crystal & symmetry & case & method & remark & result \\
\hline
cubic lanthanum sesquicarbide & I$\bar{4}$3d & +0.8% (001) biaxial strain & r2SCAN meta-GGA & - & density of states within about 0.4 eV of the Fermi level 0.621 states/eV per atom \\
tetragonal intermetallic Mg$_{6}$AuAg & I4/mmm & - & DFT (PBEsol) & - & density of states within about 0.4 eV of the Fermi level 0.338 states/eV per atom; energy relative to the P4/mmm order with 33% unlike pairs 2.828 meV/atom \\
orthorhombic dicobalt germanide & Pnma & uniaxial strain ∥ [100]: -1.5% & DFT (PBE) & - & density of states within about 0.4 eV of the Fermi level 1.019 states/eV per atom; spin polarisation near the Fermi level -28.00 %; largest spin moment on one atom 0.764 μB; energy relative to the unstrained cell 1.884 meV/atom; uniaxial stress, positive in tension -3.446 GPa \\
BiSb5Se6 & P3m1 & on the lattice of BiSb5Te6 & DFT-LDA & doubtful & density of states within about 0.4 eV of the Fermi level 0.151 states/eV per atom \\
WO2 & Pa-3 & - & DFT (PBEsol) & - & density of states within about 0.4 eV of the Fermi level 0.975 states/eV per atom \\
monoclinic tantalum niobium carbide Ta$_{2}$NbC$_{3}$ & C2/m & - & DFT (PBE) & - & density of states within about 0.4 eV of the Fermi level 0.311 states/eV per atom \\
monoclinic Al$_{8}$C$_{3}$Sn$_{3}$ & C2/m & P = 5 GPa & DFT (PBEsol) & doubtful & density of states within about 0.4 eV of the Fermi level 0.255 states/eV per atom \\
orthorhombic vanadium silicide VSi & Cmmm & - & DFT (PBEsol) & - & density of states within about 0.4 eV of the Fermi level 0.735 states/eV per atom \\